Simulation summary

formula, symmetry, system, method, result
Ir5 Ru3, Amm2, -, r2SCAN meta-GGA, longest distance from Ir to its first shell of neighbours 2.739 Å
Co1 Ir2 Ru1, C2/m, -0.8% (001) biaxial strain, DFT (PBE), longest distance from Ir to its first shell of neighbours 2.704 Å; strain normal to the (001) plane 0.544 %
B2 Fe1 Ir2 Mo1, Pmn2_1, -, DFT (PBEsol), longest distance from Ir to its first shell of neighbours 2.275 Å
Ir3 Mn4 Rh1 Si4, Pm, uniaxially strained by -1.6% along [010], DFT (PBE), longest distance from Ir to its first shell of neighbours 2.446 Å; mean transverse strain 0.618 %
IrCo5, C2/m, +0.5% uniaxial strain along [100], DFT (PBEsol), longest distance from Ir to its first shell of neighbours 2.541 Å; mean transverse strain -0.104 %
IrCu3, Cmmm, at 8 GPa, r2SCAN meta-GGA, longest distance from Ir to its first shell of neighbours 2.661 Å; change in volume -3.632 %
Fe1 Ir1 Ni2, Pmm2, uniaxially strained by +0.5% along [010], DFT (PBE), longest distance from Ir to its first shell of neighbours 2.667 Å; mean transverse strain -0.183 %
C4 Ir4 Sr1 Y1, F222, -, DFT (PBEsol), longest distance from Ir to its first shell of neighbours 2.191 Å
Ir1 O4 Rh1, Cmmm, -2% (100) biaxial strain, DFT (PBE), longest distance from Ir to its first shell of neighbours 1.966 Å; strain normal to the (100) plane 1.023 %
HfIr3Rh3As4, Amm2, -2% biaxial strain in the (100) plane, DFT (PBE), longest distance from Ir to its first shell of neighbours 2.987 Å; strain normal to the (100) plane 2.521 %
Ir3 O8 Ti1, C2/m, under 10 GPa pressure, DFT (PBEsol), longest distance from Ir to its first shell of neighbours 1.991 Å; change in volume -3.348 %